## aqueous-phase Si-N cleavage by HF + H3PO4 in Si(NHSiH3)2(OH)-NHSiH3 (SiN cluster model), 3 further explicit waters, etchant at 1 mol/L, its parts already together, a second alternative to the lowest path found, associative path
LC-ωPBE-D3(BJ)/SMD//B3LYP-D4 results
remark: this method missed its lab check; ωB97M-V's Si-N barriers are far below those from measured etch rates
Gibbs energy of activation at 25 °C taken as the largest increase from the reactants or any preceding minimum: 49.6 kJ/mol

## aqueous PO(OH)2-OSi(OH)3 + HF reaction (P–O cleavage, cluster model of phosphosilicate glass), extra explicit waters: 3, etchant: 1 M, mechanism: associative
ωB97M-V/SMD//B3LYP-D4 results
remark: this method missed its lab check
Gibbs energy of activation at 25 °C taken as the largest increase from the reactants or any preceding minimum: 106.0 kJ/mol
decadic logarithm of the Eyring–Polanyi rate per bond in s⁻¹ at 25 °C with etchant at 1 mol dm⁻³: -5.8
decimal logarithm of the second-order Eyring rate coefficient per bond in dm³ mol⁻¹ s⁻¹ at 25 °C and infinite dilution: -5.5

## the aqueous cleavage of the Ge-Ge bond of GeH(SiH3)2-GeH3 (a cluster model of SiGe) by water, 3 further explicit waters, in pure water, an alternative to the lowest path found, direct path with no adduct
PBE0-D3(BJ)/SMD//B3LYP-D4 results
remark: this method missed its lab check; a structure keeps a stray imaginary mode; ωB97M-V's barriers for Ge and SiGe are far above those from measured etch rates
Gibbs energy of activation at 25 °C taken as the largest increase from the reactants or any preceding minimum: 194.3 kJ/mol

## Nb–O bond cleavage in NbO(OH)2-ONbO(OH)2 (a cluster model of Nb2O5) by H3PO4 in aqueous solution, 3 added explicit waters, c(etchant) = 1 mol/L, via initial addition of the new group to the metal
ωB97M-V/C-PCM//B3LYP-D4 results
remark: this method missed its lab check; rough, as its top isn't a saddle; the metal has fewer neighbors than in many solids, so may react far more easily than its film; the metal may hold too few waters; ωB97M-V's barriers on metals are below measured ones; forms with a further bridge, which can be much lower, were left out
Gibbs energy of activation at 25 °C taken as the largest increase from the reactants or any preceding minimum: 55.9 kJ/mol
decadic logarithm of the Eyring–Polanyi rate per bond in s⁻¹ at 25 °C with etchant at 1 mol dm⁻³: 3.0

## the aqueous cleavage of the Si-Si bond of Si(SiH3)F2-SiH3 (a cluster model of silicon) by acid hydrolysis with H3O⁺, 3 further explicit waters, etchant at 1 mol/L, direct path with no adduct
ωB97M-V/C-PCM//B3LYP-D4 results
remark: this method missed its lab check; probably too high, as the hydronium must stay beside the bond
Gibbs energy of activation at 25 °C taken as the largest increase from the reactants or any preceding minimum: 174.9 kJ/mol
decadic logarithm of the Eyring–Polanyi rate per bond in s⁻¹ at 25 °C with etchant at 1 mol dm⁻³: -17.9

## the aqueous cleavage of the Ge-Ge bond of GeH2(GeH3)-GeH3 (a cluster model of germanium) by HF2⁻ with NH4⁺, 3 further explicit waters, etchant at 1 mol/L, its parts already together, direct path with no adduct
PBE0-D3(BJ)/SMD//B3LYP-D4 results
remark: this method missed its lab check; ωB97M-V's barriers for Ge and SiGe are far above those from measured etch rates
Gibbs energy of activation at 25 °C taken as the largest increase from the reactants or any preceding minimum: 158.3 kJ/mol
log10 of the Eyring rate constant per bond (s⁻¹) at 25 °C and 1 M preassociated etchant: -14.9

## the aqueous cleavage of the Si-N bond of Si(NH2)2(OH)-N(SiH3)2 (a cluster model of silicon nitride) by HF with H3O⁺, 3 further explicit waters, etchant at 1 mol/L, its parts already together, associative path
LC-ωPBE-D3(BJ)/SMD//B3LYP-D4 results
remark: this method missed its lab check; probably overstates the barrier, as another protonated group would leave first; ωB97M-V's Si-N barriers are far below those from measured etch rates
Gibbs energy of activation at 25 °C taken as the largest increase from the reactants or any preceding minimum: 40.5 kJ/mol
log10 of the Eyring rate constant per bond (s⁻¹) at 25 °C and 1 M preassociated etchant: 5.7

## H3O⁺-promoted acid hydrolysis of the Si–N bond at the Si(NH2)2-NH unit of the silicon nitride model ring Si(NH2)2NH(SiH2NH) in water, extra explicit waters: 3, etchant: 1 M, mechanism: associative
r2SCAN-D4/SMD//B3LYP-D4 results
remark: this method missed its lab check; probably overstates the barrier, as another protonated group would leave first; ωB97M-V's Si-N barriers are far below those from measured etch rates
Gibbs energy of activation at 25 °C taken as the largest increase from the reactants or any preceding minimum: 15.2 kJ/mol
decadic logarithm of the Eyring–Polanyi rate per bond in s⁻¹ at 25 °C with etchant at 1 mol dm⁻³: 10.1